Calculated properties

formula & system & method & remark & result \\
\hline
a-SiO2 & reaction Si-O + HF → Si-F + H-O of one molecule with one Si-O bond, post-reaction structure for one scissile bond (1.63 Å, chosen for a low TS), attacked Si center bound to 4 O, leaving-group O to 2 Si at 125° to the scissile bond & r2SCAN+rVV10 & a learned potential made the glass & d(Si–O) between the attacked and leaving atoms 3.57 Å; distance between the attacked Si and the F of the molecule 1.59 Å; F(molecule)–H(transferred) distance 1.81 Å; internuclear distance r from the migrating H to the leaving-group O 0.96 Å \\
porous low-k organosilicate glass (SiCOH) with two methyl groups per three Si atoms (simulated as Si27C18O45H54) & reaction Si-O + HCl → Si-Cl + H-O of one molecule with one Si-O bond, product state for one representative 1.62 Å bond, attacked Si coordinated to 3 O and 1 C, leaving O coordinated to 2 Si at 141° to that bond & r2SCAN+rVV10 & the glass is a bond-switching model & d(Si–O) between the attacked and leaving atoms 3.43 Å; distance between the attacked Si and the Cl of the molecule 2.04 Å; Cl(molecule)–H(transferred) distance 2.93 Å; internuclear distance r from the migrating H to the leaving-group O 0.97 Å \\
organosilicate glass (SiCOH) with one methyl group to each Si (modelled as Si22C22O33H66) & reaction Si-O + HF → Si-F + H-O of one molecule with one Si-O bond, at one 1.63 Å bond picked for a low transition state, with the attacked Si bonded to 3 O and 1 C, and the leaving O to 2 Si at an angle of 132° to the bond, in the product & r2SCAN+rVV10 & the glass is a bond-switching model & d(Si–O) between the attacked and leaving atoms 3.63 Å; distance between the attacked Si and the F of the molecule 1.62 Å; F(molecule)–H(transferred) distance 1.87 Å; internuclear distance r from the migrating H to the leaving-group O 0.97 Å \\
a-Hf2Si2O5N2 & reaction Si-O + H2O → Si-OH + H-O of one molecule with one Si-O bond, at one 1.62 Å bond picked for a low transition state and for a low product, with the attacked Si bonded to 3 O and 1 N, and the leaving O to 2 Si at an angle of 132° to the bond, at the transition state & r2SCAN+rVV10 & a learned potential made the glass; other bonds change too & d(Si–O) between the attacked and leaving atoms 1.96 Å; distance between the attacked Si and the O of the molecule 2.07 Å; O(molecule)–H(transferred) distance 1.56 Å; internuclear distance r from the migrating H to the leaving-group O 1.01 Å \\
H-free a-SiO_xC_y with 9 at.% C (cell composition Si42C10O64) & reaction Si-O + HCl → Si-Cl + H-O of one molecule with one Si-O bond, precursor complex at one typical site, r(Si–O) = 1.67 Å, first shell of attacked Si: 3 O + 1 C, of leaving O: 2 Si, θ(Si–O–Si) = 131° & r2SCAN+rVV10 & the glass is a bond-switching model & d(Si–O) between the attacked and leaving atoms 1.67 Å; distance between the attacked Si and the Cl of the molecule 5.76 Å; Cl(molecule)–H(transferred) distance 1.31 Å; internuclear distance r from the migrating H to the leaving-group O 5.53 Å \\
fluorosilicate glass (SiOF) with 7% F (modelled as Si36F8O68) & reaction Si-O + NH3 → Si-NH2 + H-O of one molecule with one Si-O bond, at one 1.61 Å bond picked for a low transition state, with the attacked Si bonded to 1 F and 3 O, and the leaving O to 2 Si at an angle of 135° to the bond, with the molecule beside it, before it reacts & r2SCAN+rVV10 & the glass is a bond-switching model; other bonds change too & d(Si–O) between the attacked and leaving atoms 1.62 Å; distance between the attacked Si and the N of the molecule 4.36 Å; N(molecule)–H(transferred) distance 1.02 Å; internuclear distance r from the migrating H to the leaving-group O 3.27 Å \\
amorphous SiO2 network averaging 1/6 OH group per Si atom (model stoichiometry Si36O75H6) & reaction Si-O + H2 → Si-H + H-O of one molecule with one Si-O bond, post-reaction structure for one scissile bond (1.64 Å, chosen for a low TS), attacked Si center bound to 4 O, leaving-group O to 2 Si at 120° to the scissile bond & r2SCAN+rVV10 & the glass is a bond-switching model & d(Si–O) between the attacked and leaving atoms 2.81 Å; distance of the molecule's attacking hydrogen atom from the attacked silicon atom 1.45 Å; r(attacking H···transferred H) 2.75 Å; internuclear distance r from the migrating H to the leaving-group O 0.97 Å \\
phosphorus-doped oxide (PSG) with 1 P per 8 Si (Si32P4O74 cell) & reaction Si-O + HBr → Si-Br + H-O of one molecule with one Si-O bond, at one 1.63 Å bond picked for a low product, with the attacked Si bonded to 4 O, and the leaving O to 2 Si at an angle of 137° to the bond, in the product & r2SCAN+rVV10 & the glass is a bond-switching model & d(Si–O) between the attacked and leaving atoms 3.27 Å; distance between the attacked Si and the Br of the molecule 2.19 Å; Br(molecule)–H(transferred) distance 5.15 Å; internuclear distance r from the migrating H to the leaving-group O 0.97 Å \\
OSG (SiCOH) with a Si-CH2-Si to Si-O-Si ratio of 1:3 (Si32C16O48H32 cell) & reaction Si-O + H2O → Si-OH + H-O of one molecule with one Si-O bond, in the cleavage product of one 1.63 Å bond selected for a low saddle-point energy, between the attacked Si (bonded to 3 O, 1 C) and the leaving O (bonded to 2 Si, bond angle 138°) & r2SCAN+rVV10 & the glass is a bond-switching model & d(Si–O) between the attacked and leaving atoms 3.61 Å; distance between the attacked Si and the O of the molecule 1.63 Å; O(molecule)–H(transferred) distance 1.60 Å; internuclear distance r from the migrating H to the leaving-group O 0.98 Å \\
amorphous Si2N2O & reaction Si-O + HCl → Si-Cl + H-O of one molecule with one Si-O bond, at one 1.63 Å bond picked as typical, with the attacked Si bonded to 2 O and 2 N, and the leaving O to 2 Si at an angle of 135° to the bond, in the product & r2SCAN+rVV10 & a learned potential made the glass; the molecule splits at another bond first & d(Si–O) between the attacked and leaving atoms 2.87 Å; distance between the attacked Si and the Cl of the molecule 2.02 Å; Cl(molecule)–H(transferred) distance 3.16 Å; internuclear distance r from the migrating H to the leaving-group O 0.98 Å \\